First-principles data

crystal; space group; system; theory; r_min(Ag–N), charge state q = -1 [angstrom]; off-center displacement of Ag (charge state -1) [angstrom]; r_min(Ag–N), charge state q = -2 [angstrom]; off-center displacement of Ag (charge state -2) [angstrom]
Al7BN8; Cm, #8; Ag_B defect, atomically ordered alloy; r²SCAN; 2.17; 0.14; 2.25; 0.08